Computed values

harmonic transition-state theory on r²SCAN+rVV10//rev-vdW-DF2 predicts that the reaction MoCp2Cl2* + Si(CH3)3* → MoCp2Cl* + SiCl(CH3)3* on Mo(110) (remark: the same calculation in rev-vdW-DF2 missed its lab check on barriers; an adsorbate's ring lies on the surface, and has nearly left its metal; the barrier may be far too high, as the path may not begin at the reactant's lowest pose) has a lg(k$_{rev}$/s⁻¹) at 300 °C, site-normalised, unit coverages of -28.6.
harmonic transition-state theory on r²SCAN+rVV10//rev-vdW-DF2 predicts that Al(CH$_3$)$_3$* → Al(CH$_3$)$_2$* + CH$_3$* over CoAl(110) terminated by Al and Co, CH$_3$ precoverage 6.6 nm⁻² (surface cell area 0.91 nm²) (remark: the same calculation in rev-vdW-DF2 missed its lab check on clean surfaces' barriers; the layer rearranges into a higher form than its reference, and a lower one may exist; an adsorbed state may be short-lived; only an estimate, as no saddle converged; the slab's lower magnetic state isn't used; DFT didn't follow the whole path) has a lg(k$_{rev}$/s⁻¹) at 300 °C, site-normalised, unit coverages of -1.5.